C (P43212) / MS2 (remark: doubtful: it includes the strain energy of another functional's geometry) / relative energy (diamond lattice taken as zero) 886.3 meV atom⁻¹